{"compound": "[Mo(H3SiO4)(H2O)5]²⁺(aq)", "system": "octahedral, quartet, ligand bound by 1 O, protonated at O ×3; ligand, in any protonation state: silicate", "method": "ωB97M-V/SMD//B3LYP-D4 with no outer waters", "intrinsic atomic orbital partial charge on molybdenum [e]": 1.54, "total IAO charge on coordinated H3SiO4 [e]": -0.48, "average net charge per water ligand from IAO population analysis [e]": 0.19, "IAO partial charge of the most positively charged hydrogen atom [e]": 0.449, "spin population on Mo": 2.84}